PBEsol+DMFT predicts that LaCoGeN in P4/nmm has a largest screened d-shell local moment in the paramagnetic phase of 0.159 μ_B and a largest instantaneous d-shell magnetic moment of 1.400 μ_B. PBEsol+DMFT gives tetragonal CoTa2 in I4/mcm a largest screened d-shell local moment in the paramagnetic phase of 0.094 μ_B and a largest instantaneous d-shell magnetic moment of 1.435 μ_B. PBEsol+DMFT predicts that Nb3VN5 in Cm has a largest screened d-shell local moment in the paramagnetic phase of 0.589 μ_B, a largest instantaneous d-shell magnetic moment of 1.797 μ_B and a quasiparticle mass enhancement of 1.536. PBEsol+DMFT predicts that tetragonal AlGa2Co3 in P4/mmm has a largest screened d-shell local moment in the paramagnetic phase of 0.221 μ_B and a largest instantaneous d-shell magnetic moment of 1.373 μ_B. PBEsol+DMFT predicts that tetragonal WV in P4/nmm has a largest screened d-shell local moment in the paramagnetic phase of 0.182 μ_B, a largest instantaneous d-shell magnetic moment of 1.841 μ_B and a quasiparticle mass enhancement of 1.173. PBEsol+DMFT gives a sheet of NiSeS in R-3m (2 layers) a largest screened d-shell local moment in the paramagnetic phase of 0.144 μ_B, a largest instantaneous d-shell magnetic moment of 1.101 μ_B and a quasiparticle mass enhancement of 1.246. PBEsol+DMFT gives RhNi3 in P63/mmc a largest screened d-shell local moment in the paramagnetic phase of 0.293 μ_B, a largest instantaneous d-shell magnetic moment of 1.234 μ_B and a quasiparticle mass enhancement of 1.864. PBEsol+DMFT gives N_i^0 in tetragonal Pt9MnSc2 in P4/mmm (24-atom simulation cell) a largest screened d-shell local moment in the paramagnetic phase of 3.919 μ_B and a largest instantaneous d-shell magnetic moment of 4.013 μ_B. PBEsol+DMFT predicts that Fe_Mn in cubic Co8Mn3Si5 in Pm-3m (site fraction 1/6) has a largest screened d-shell local moment in the paramagnetic phase of 3.353 μ_B and a largest instantaneous d-shell magnetic moment of 3.540 μ_B. PBEsol+DMFT gives delta-chromium metal(111) surface (6.8 Å thin film) a largest screened d-shell local moment in the paramagnetic phase of 1.180 μ_B, a largest instantaneous d-shell magnetic moment of 2.465 μ_B and a quasiparticle mass enhancement of 1.753. PBEsol+DMFT predicts that V_N^0 (next to 3 Cr and 3 Ti) in rhombohedral Cr2Ti3C2N3 in R-3m (40-atom simulation cell) has a largest screened d-shell local moment in the paramagnetic phase of 2.060 μ_B and a largest instantaneous d-shell magnetic moment of 2.616 μ_B. PBEsol+DMFT gives trigonal Ti6N2O in P-31m a largest screened d-shell local moment in the paramagnetic phase of 0.112 μ_B and a largest instantaneous d-shell magnetic moment of 1.550 μ_B. PBEsol+DMFT gives triclinic NiCu5Pt in P1 a largest screened d-shell local moment in the paramagnetic phase of 0.190 μ_B, a largest instantaneous d-shell magnetic moment of 0.986 μ_B and a quasiparticle mass enhancement of 1.356. PBEsol+DMFT predicts that Cu_Ti in α-PbO2-type titania (25% Cu substitution) has a largest screened d-shell local moment in the paramagnetic phase of 0.350 μ_B and a largest instantaneous d-shell magnetic moment of 0.986 μ_B. PBEsol+DMFT gives V_Al^0 in hexagonal AlCrTi4N2 in P-6m2 (32-atom simulation cell) a largest screened d-shell local moment in the paramagnetic phase of 3.194 μ_B and a largest instantaneous d-shell magnetic moment of 3.566 μ_B. PBEsol+DMFT gives cubic IrRuMgGe in F-43m a largest screened d-shell local moment in the paramagnetic phase of 0.070 μ_B, a largest instantaneous d-shell magnetic moment of 1.365 μ_B and a quasiparticle mass enhancement of 1.100. PBEsol+DMFT predicts that Cd_In in tetragonal In2AgMnTe4 in I-42m (site fraction 1/8) has a largest screened d-shell local moment in the paramagnetic phase of 4.003 μ_B and a largest instantaneous d-shell magnetic moment of 4.065 μ_B. PBEsol+DMFT gives Zr_Ca in tetragonal RuMnCaGe2 in I-4m2 (site fraction 1/5) a largest screened d-shell local moment in the paramagnetic phase of 3.034 μ_B and a largest instantaneous d-shell magnetic moment of 3.293 μ_B. PBEsol+DMFT gives Al substituting for Mn in Ca3Mn2O7 in Cmc21 (25% Al) (remark: not the ground state) a largest screened d-shell local moment in the paramagnetic phase of 2.895 μ_B and a largest instantaneous d-shell magnetic moment of 3.116 μ_B. PBEsol+DMFT predicts that Sn substituting for Fe in Co2FeAl in Fm-3m (1 in 8) has a largest screened d-shell local moment in the paramagnetic phase of 2.583 μ_B and a largest instantaneous d-shell magnetic moment of 2.791 μ_B. PBEsol+DMFT gives Cu_Mn^0 in tetragonal MnCuTe2 in P-4m2 (32-atom simulation cell) a largest screened d-shell local moment in the paramagnetic phase of 4.165 μ_B and a largest instantaneous d-shell magnetic moment of 4.243 μ_B. PBEsol+DMFT gives D022 vanadium trialuminide a largest screened d-shell local moment in the paramagnetic phase of 0.163 μ_B and a largest instantaneous d-shell magnetic moment of 1.845 μ_B. PBEsol+DMFT gives L12 PtFe3 in Pm-3m a largest screened d-shell local moment in the paramagnetic phase of 1.932 μ_B and a largest instantaneous d-shell magnetic moment of 2.469 μ_B. PBEsol+DMFT gives Sb substituting for Te (4-fold site) in Cr4VTe8 in P-3m1 (1 in 16) a largest screened d-shell local moment in the paramagnetic phase of 3.303 μ_B and a largest instantaneous d-shell magnetic moment of 3.536 μ_B. PBEsol+DMFT gives a nanosheet of trigonal Sn2VSe6 in P-31m (number of layers: 1) a largest screened d-shell local moment in the paramagnetic phase of 0.581 μ_B, a largest instantaneous d-shell magnetic moment of 1.878 μ_B and a quasiparticle mass enhancement of 1.361. PBEsol+DMFT gives Mo_In in tetragonal silver indium diselenide (site fraction 1/8) a largest screened d-shell local moment in the paramagnetic phase of 1.410 μ_B and a largest instantaneous d-shell magnetic moment of 2.049 μ_B. PBEsol+DMFT predicts that Ni_Cu in monoclinic CuCo2MnN in P2/m (site fraction 1/6) has a largest screened d-shell local moment in the paramagnetic phase of 3.316 μ_B and a largest instantaneous d-shell magnetic moment of 3.526 μ_B. PBEsol+DMFT predicts that rhombohedral NiLaO3 has a largest screened d-shell local moment in the paramagnetic phase of 0.541 μ_B and a largest instantaneous d-shell magnetic moment of 1.343 μ_B. PBEsol+DMFT predicts that tetragonal Ga4V2Ca in I4/mmm has a largest screened d-shell local moment in the paramagnetic phase of 0.735 μ_B and a largest instantaneous d-shell magnetic moment of 2.046 μ_B. PBEsol+DMFT gives CoTcCl6 in P-31m a largest screened d-shell local moment in the paramagnetic phase of 2.833 μ_B and a largest instantaneous d-shell magnetic moment of 2.973 μ_B. PBEsol+DMFT gives MnSnNi6 in Fm-3m a largest screened d-shell local moment in the paramagnetic phase of 3.688 μ_B and a largest instantaneous d-shell magnetic moment of 3.822 μ_B. PBEsol+DMFT gives a (101) film of ZrTiAg (about 10 Å thick, with Li for the outermost Ag) a largest screened d-shell local moment in the paramagnetic phase of 0.531 μ_B, a largest instantaneous d-shell magnetic moment of 1.758 μ_B and a quasiparticle mass enhancement of 1.162.